Computed values

Formula	Symmetry	Theory	Density [g/cm^3]	Energy relative to competing phases [meV per atom]	E<sub>coh</sub> per atom [eV/atom]
cubic Cd<sub>12</sub>Zn<sub>3</sub>SnSe<sub>16</sub>	I-43m	r2SCAN+rVV10	5.50	37	2.81